Simulation summary

According to DFT (r2SCAN), Nb7Bi [Pm-3] has a volume of 19 A^3/atom. According to phonons alone in r2SCAN, at 300 K, Sc3ZnO [Pm-3m] has an electronic mean free path ℓ at room temperature calculated with r²SCAN of 9.2 nm. At the DFT (r2SCAN) level, the V-W compound VW [Imma, orthorhombic] shows a total magnetic moment per atom of 0.0 μB per atom. At the r2SCAN+rVV10 level, the lead cadmium telluride Pb₃CdTe₄ [Pm-3m, cubic] shows a density of 7.94 g/cc, a ΔE vs. competing phases of 57 meV/atom, a cohesive energy (E_coh) of 3.02 eV/atom and a DOS at the Fermi level of 0.07 per eV per atom.